Calculated properties

Task: estimate the DFT-r2SCAN result for a neutral H interstitial in RbKI2O6 [Pm] (30-atom cell) (remark: doubtful: two programs disagree under PBEsol).
Answer: largest local spin magnetic moment μ_spin 0.765 Bohr magnetons

Task: estimate the GAM result for a neutral Ge vacancy (VGe) in Co3Fe2Ge [P-3m1] (36-atom cell).
Answer: largest local spin magnetic moment μ_spin 2.986 Bohr magnetons

Task: estimate the mBJ result for caesium hexafluoroosmate(V) (CsOsF6) [R-3m].
Answer: largest local spin magnetic moment μ_spin 2.610 Bohr magnetons

Task: estimate the DFT-r2SCAN result for FeRuCrGe [R3m] (remark: doubtful).
Answer: largest local spin magnetic moment μ_spin 2.308 Bohr magnetons